{"compound": "Y3Pd2", "space_group": "R-3, #148", "method": "r2SCAN+rVV10", "magnetic moment [Bohr magnetons per atom]": 0.00}
{"compound": "Th5Ge4Se", "space_group": "Immm, #71", "method": "r2SCAN+rVV10", "magnetic moment [Bohr magnetons per atom]": 0.00}
{"compound": "ZnSnP2O7", "space_group": "P-1", "method": "HSE06", "magnetic moment [Bohr magnetons per atom]": 0.00}
{"compound": "In7V8ReO32", "space_group": "C2/m", "method": "r²SCAN", "remark": "the magnetic order is undecided", "magnetic moment [Bohr magnetons per atom]": 0.04}
{"compound": "Sc2NiIn2Sn4", "space_group": "Cmmm", "method": "r2SCAN+rVV10", "magnetic moment [Bohr magnetons per atom]": 0.00}
{"compound": "Mg2NiO3", "space_group": "C2/m", "method": "r2SCAN+U+rVV10", "magnetic moment [Bohr magnetons per atom]": 0.00}
{"compound": "WMo4", "space_group": "C2/m, #12", "method": "r²SCAN", "magnetic moment [Bohr magnetons per atom]": 0.00}
{"compound": "Gd3(BO3)2F3", "space_group": "C2/c, #15", "method": "r²SCAN", "remark": "the magnetic order is undecided", "magnetic moment [Bohr magnetons per atom]": 0.50}
{"compound": "Sc3Ru2Zn", "space_group": "P4/mmm, #123", "method": "revTPSS", "magnetic moment [Bohr magnetons per atom]": 0.00}
{"compound": "CaFeO(AsO4)", "space_group": "P-1, #2", "method": "r2SCAN+U", "magnetic moment [Bohr magnetons per atom]": 0.00}
{"compound": "defect chalcopyrite zinc indium telluride", "method": "r²SCAN", "magnetic moment [Bohr magnetons per atom]": 0.00}
{"compound": "GdV2O4", "space_group": "Imma, #74", "method": "HSE06", "magnetic moment [Bohr magnetons per atom]": 1.00}
{"compound": "α-quartz-type gallium arsenate", "space_group": "P3121, #152", "method": "r²SCAN", "magnetic moment [Bohr magnetons per atom]": 0.00}
{"compound": "Ra2Y2O5", "space_group": "Pbam, #55", "method": "r²SCAN", "magnetic moment [Bohr magnetons per atom]": 0.00}
{"compound": "ThSi2", "space_group": "I41/amd", "method": "GGA-PBEsol", "magnetic moment [Bohr magnetons per atom]": 0.00}
{"compound": "Cu2CdGeTe3Se", "space_group": "Cm", "method": "HSE06", "magnetic moment [Bohr magnetons per atom]": 0.00}
{"compound": "AgSbSe3", "space_group": "C2/m, #12", "method": "r2SCANh", "magnetic moment [Bohr magnetons per atom]": 0.00}
{"compound": "BaLa2Te4", "space_group": "I-42d, #122", "method": "r2SCAN+rVV10", "magnetic moment [Bohr magnetons per atom]": 0.00}
{"compound": "chalcopyrite silver aluminum sulfide", "space_group": "I-42d, #122", "method": "r²SCAN", "magnetic moment [Bohr magnetons per atom]": 0.00}
{"compound": "double perovskite La2NiTiO6", "method": "r2SCAN+U", "magnetic moment [Bohr magnetons per atom]": 0.00}
{"compound": "Li60Ta11VO60", "space_group": "C2/m, #12", "method": "r²SCAN", "magnetic moment [Bohr magnetons per atom]": 0.00}
{"compound": "Ge4Se3S", "space_group": "Pmn21, #31", "method": "r²SCAN", "magnetic moment [Bohr magnetons per atom]": 0.00}
{"compound": "Mn3Ni12Cu", "space_group": "P4/mmm", "method": "r²SCAN", "magnetic moment [Bohr magnetons per atom]": 1.16}
{"compound": "Zn2GeSe4", "space_group": "I-42m, #121", "method": "HSE06+D3", "magnetic moment [Bohr magnetons per atom]": 0.00}